Calculated properties

- Ag2GeMgTe4 (I-42m), neutral Va_{Ag} defect, silver chemical potential at its upper limit: r2SCAN+rVV10 E_f 0.25 eV
- CoSi2Zr2 (C2/m): r2SCAN+rVV10 total magnetic moment per atom 0.00 μ_B/atom
- AlBaPt2 (Pmmn), (001) surface plane: PET-MAD, on structures that it relaxed and DFT didn't (remark: on (001), O next to Ba, H to Ba and Pt) ΔE‡(H2O* dissociation, MLIP//MLIP) 0.13 eV, ETS for H2O dissociation (relaxed and evaluated with an ML potential) -0.87 eV
- Pt2SiTi (Cmcm): DFT (r2SCAN) ρ_calc 12.89 g/cc, energy above the convex hull of competing phases 52 meV/atom, cohesive energy Ec 6.12 eV per atom, D(EF) 0.51 per eV per atom
- Cu8ZnBe15Ga8Te32 (P-4): HSEsol formation energy from the elements -0.44 eV per atom
- Y2Ir2O7 (Fd-3m): r2SCAN+rVV10 K0 223 GPa
- TlScS2 (P63/mmc): DFT (r2SCAN) formation energy from the elements -1.59 eV per atom
- GeLaRh (P4/nmm): DFT (r2SCAN) ρ_calc 7.90 g/cc, cohesive energy Ec 5.35 eV per atom, D(EF) 0.518 per eV per atom
- Ge2In6O9Pt (Fm-3m): evGW0 from r2SCAN smallest direct gap from eigenvalue self-consistent GW0 3.03 eV
- CaMgP2Pt2 (P-3m1), (101) surface plane: DFT (r2SCAN) work function Φ 3.86 eV
- AlHf6N3 (P21/m): DFT (r2SCAN) total magnetic moment per atom 0.00 μ_B/atom
- Cu16Hg7SnGe8S32 (Cm): r2SCANh calculated energy band gap 1.24 eV